DFT results

formula & method & remark & work of separation per unit area [J/m2] \\
\hline
Rh(100) (Fm-3m)/CaZrO3(100) (Pnma) junction & r2SCAN+rVV10 & this method failed a lab check: work of separation & 1.95 \\